Simulation summary

Ti6VMnC8 (space group P2/m) by DFT-r2SCAN → net magnetization 0.0 μB per atom
MgHg2CdGe2Si2P8 (space group P1) by G0W0 from r2SCAN (with r2SCAN's spin-orbit coupling added) → calculated lowest direct G₀W₀ quasiparticle gap including SOC 2.10 eV, calculated minimum direct gap minus fundamental gap from G0W0 with spin-orbit coupling 0.09 eV
triclinic CrSn4O11 (space group P-1) by r2SCAN+rVV10 → incompressibility 71 GPa
orthorhombic CsMgWN3 (space group C2221) by DFT-r2SCAN → formation energy per atom -0.4 eV/atom
(100) monoclinic BaY2F8 surface (space group C2/m) by DFT-r2SCAN → VBM depth below vacuum 8.8 eV
monoclinic BN2S2OF7 (space group P21/m) by DFT-r2SCAN → electronic part of the relative permittivity at the r²SCAN level 2.12
hexagonal SrNb3O6 (space group P-6) by DFT-r2SCAN (remark: the magnetic order is undecided) → net magnetization 0.0 μB per atom
tetragonal Hf2Pt3In2 (space group I4/mmm) by DFT-r2SCAN → volume 20 Å^3/atom
orthorhombic Ag2MgSn2Cl8 (space group Pnn2) by r2SCAN+rVV10 → volumetric mass density 3.71 g/cm3, energy relative to the most stable decomposition products 54 meV/atom, cohesive energy (E_coh) 3.20 eV/atom
rhombohedral MnB3 (space group R-3m) by DFT-r2SCAN → highest magnetic moment on any atom 2.75 Bohr magnetons, volume magnetization μ0M 0.00 T, magnitude of the spin polarization at the Fermi level 0.00 %, energy of the lowest non-ferromagnetic order relative to the ferromagnetic state -39 meV per magnetic atom
(010) orthorhombic Mn3N surface (space group Cmmm) by DFT-r2SCAN (remark: on (010), next to Mn) → r2SCAN dissociative adsorption energy of H2O (adjacent fragments) -0.69 eV
orthorhombic Ca2NiAlO5 (space group Ima2) by DFT-r2SCAN → elongation of the equilibrium morphology 1.1, flatness of the minimum-surface-energy crystal shape 1.06, fractional area of the dominant set of symmetry-equivalent faces on the Wulff polyhedron 25 %, weighted surface energy of the Wulff shape 1.39 J/m2, formation energy at a particle size of 5 nm -2.547 eV/atom, sphericity of the Wulff shape 0.96
Ba8PdTa16O24(PO3)(PO4)15 (space group R3) by DFT-r2SCAN → volume 14 Å^3/atom
chalcopyrite In0.5Al0.5As by r2SCAN with spin-orbit coupling → linear spin-splitting coefficient at the conduction band minimum (r2SCAN) 0.02 eV Å, relative weight of the Rashba component in the r2SCAN conduction-band-edge spin texture 0.00 %, valence-band-edge valley splitting calculated with r²SCAN 0.000 meV
orthorhombic ThCo3 (space group Pnma) by DFT-r2SCAN → weighted surface energy of the Wulff shape 1.48 J/m2, fractional area of the dominant set of symmetry-equivalent faces on the Wulff polyhedron 36 %, flatness of the minimum-surface-energy crystal shape 1.03, elongation of the equilibrium morphology 1.32, sphericity of the Wulff shape 0.94, formation energy at a particle size of 5 nm 0.188 eV/atom
tetragonal BaGdFe3B3F (space group P4/nmm) by DFT-r2SCAN → volume 14 Å^3/atom